Calculated properties

a-SiBCN containing 8 at.% H (Si28B24N54C8H10 cell), reaction Si-C + CH3OH → Si-OCH3 + H-C of one molecule with one Si-C bond, at one 1.82 Å bond picked for a low transition state, with the attacked Si bonded to 3 N and 1 C, and the leaving C to 1 B and 2 Si at angles of 106° and 133° to the bond, at the transition state by r2SCAN+rVV10 (remark: the glass is a bond-switching model; other bonds change too; the attacked bond doesn't fully break) → imaginary wavenumber with the rest of the glass held still 1158 cm-1, distance from the attacked Si to the leaving C 1.91 Å, distance from the attacked Si to the molecule's O 2.09 Å, distance from the molecule's O to the transferred H 1.28 Å, distance from the leaving C to the transferred H 1.36 Å